| Compound | Case | Method | Remark | Activation energy [eV] |
|---|---|---|---|---|
| SiOCH model surface of methylated a-SiO2 (2.8 Si-CH3/nm², 1.4 OH/nm²) | reaction C8H18O3P* + H* → OctPO3H2 at a full inhibitor layer of octylphosphonic acid (bound by OctPO3H2 + OH* → PC8H18O3* + H2O; 0.7 per nm²), 1.45 nm² surface unit cell | ωB97M-V//r2SCAN+rVV10 | r2SCAN+rVV10 missed its lab check on layers' densities and losses; crowded by its periodic images; one patch of a glass that a learned potential made; the products lie above the transition state; the saddle may be that of another motion; the slab may have a lower form | 0.94 |